Simulation summary

HSE06-D3(BJ)//r2SCAN+rVV10 with a CCSD(T) cluster correction predicts that the reaction AsH3(g) + Cl* → AsH2* + HCl(g) (exchange with a surface group; the two bonds swap partners) at a surface Si atom on Cl-covered Si(001)-2×1 (2.36 nm² cell) (remark: not checked against measurements) has an adsorption energy prior to reaction (negative values indicate binding) of -0.17 eV, a ΔE from infinitely separated reactants to infinitely separated products of 0.23 eV and an energy change on going from infinitely separated reactants to surface-bound products, before any desorb of 0.43 eV.